| crystal | space group | functional | volumetric mass density [g cm⁻³] | mean nearest-neighbour distance [Å] | a [Å] | average Cu-site bond length (6 nearest neighbors) [Å] | experiment |
|---|---|---|---|---|---|---|---|
| CuBr | Fm-3m | r2SCAN meta-GGA | 6.216 | 2.676 | 5.352 | 2.676 | CuBr (γ, F-43m): density 5.132 g/cm³ (289 K, pycnometry) |